Simulation summary

GGA-PBE gives cubic ordered In₀.₂₅Ga₀.₇₅Sb (space group P4̄3m, #215) a formation energy of -0.15 eV/atom.
vdW-DF-cx gives monoclinic Ga₂B₂N₂SbAs (space group Pm, #6) (remark: doubtful: it includes the strain energy of another functional's geometry) a formation energy of -0.19 eV/atom.
vdW-DF-cx predicts that trigonal Ge₂SbGaTe₅ (space group P3m1, #156) (remark: doubtful: it includes the strain energy of another functional's geometry) has a formation energy of -0.14 eV/atom.
WC gives Hf4CN3 (space group I4/mmm) (remark: doubtful: it includes the strain energy of another functional's geometry) a formation energy of -1.94 eV/atom.
r2SCAN meta-GGA gives orthorhombic VWNb₂O₈ (space group Cmm2, #35) (remark: not the ground state) a formation energy of -2.62 eV/atom.
r2SCAN meta-GGA gives tetragonal Tl₃GeF₇ (space group P4/mbm, #127) a formation energy of -2.35 eV/atom.
SevenNet-l3i5 (machine-learned potential) predicts that orthorhombic ordered NiGe₀.₅Si₀.₅ (space group Pmm2, #25) has a formation energy of -0.31 eV/atom.
PET-MAD-S 1.6 (machine-learned potential) predicts that GeSi2N4 (space group I-42d) has a formation energy of -0.86 eV/atom.
PET-OMat-S (machine-learned potential) gives FeCoNi (space group P3m1) a formation energy of 0.02 eV/atom.
DFT-LDA predicts that L10 CoNi (space group P4/mmm) (remark: doubtful: it includes the strain energy of another functional's geometry) has a formation energy of 0.01 eV/atom.
r2SCAN meta-GGA predicts that trigonal V₂Nb₂TaN₅ (space group P3m1, #156) (remark: doubtful: it includes the strain energy of another functional's geometry) has a formation energy of -1.31 eV/atom.
GGA-PBE predicts that orthorhombic ordered Na₀.₅Li₀.₅CuHf₂Se₅ (space group Amm2, #38) has a formation energy of -1.16 eV/atom.
MACE-MPA-0+D3(BJ) (machine-learned potential) predicts that SnPtS2Se2 (space group Pm) has a formation energy of -0.43 eV/atom.
GGA-PBEsol gives triclinic ordered Mg₀.₂₅Cd₀.₅Zn₀.₂₅Te₀.₂₅Se₀.₇₅ (space group P1, #1) a formation energy of -0.68 eV/atom.
GGA-PBE gives δ-Al₃Ni₂ a formation energy of -0.62 eV/atom. Experimentally, it has a formation enthalpy of -282.4 kJ/mol, or -0.5854 eV/atom (hexagonal, 298 K).
GGA-PBEsol predicts that Mg4OF6 (space group P42/nmc) has a formation energy of -3.35 eV/atom.
DFT-LDA gives a free-standing 2D crystal of rhombohedral MoSeTe (space group R3m, #160) (1 layer) (remark: doubtful: it includes the strain energy of another functional's geometry) a formation energy of -0.36 eV/atom.
GGA-PBE predicts that InGa3Sb3As (space group Amm2) has a formation energy of -0.19 eV/atom.
GGA-PBE gives monoclinic Al₃YPN₃ (space group Cm, #8) a formation energy of -1.11 eV/atom.
GGA-PBE predicts that orthorhombic Re₄YLaSi₂C₂ (space group Amm2, #38) has a formation energy of -0.45 eV/atom.
GGA-PBEsol predicts that hexagonal CoFe (space group P6̄m2, #187) has a formation energy of 0.08 eV/atom.
MACE-MPA-0 (machine-learned potential) predicts that tetragonal ordered CsBr₀.₅I₀.₅ (space group P4/mmm, #123) has a formation energy of -1.76 eV/atom.
MACE-MPA-0+D3(BJ) (machine-learned potential) predicts that InAl2GaO6 (space group R3) has a formation energy of -2.55 eV/atom.
SevenNet-0 (machine-learned potential) predicts that tetragonal AlBiO₃ (space group I4/mcm, #140) has a formation energy of -2.09 eV/atom.
r2SCAN+D3(BJ) predicts that rhombohedral TiZrHfS₆ (space group R3, #146) has a formation energy of -1.76 eV/atom.
rev-vdW-DF2 gives hexagonal WTaTe₄ (space group P6̄m2, #187) a formation energy of -0.15 eV/atom.
revPBE predicts that tetragonal Ge₂Si (space group I4̄m2, #119) (remark: doubtful: it includes the strain energy of another functional's geometry) has a formation energy of 0.03 eV/atom.
r2SCAN+rVV10 predicts that delta-GaSe (space group P63mc) (remark: doubtful: it includes the strain energy of another functional's geometry) has a formation energy of -0.67 eV/atom. Experiment gives GaSe (phase not stated) a formation enthalpy of -0.824 eV/atom (298 K).
GGA-PBE gives monoclinic ordered In₀.₅Ga₀.₂₅Al₀.₂₅As (space group Cm, #8) a formation energy of -0.32 eV/atom.
GGA-PBE gives 2H delafossite silver cobalt oxide a formation energy of -0.77 eV/atom.
PET-MAD-S 1.6+D3(BJ) (machine-learned potential) gives rhombohedral BiSbSe₃ (space group R3m, #160) a formation energy of -0.37 eV/atom.
PET-OMAD-S (machine-learned potential) predicts that Nowotny–Juza lithium zinc phosphide has a formation energy of -0.56 eV/atom.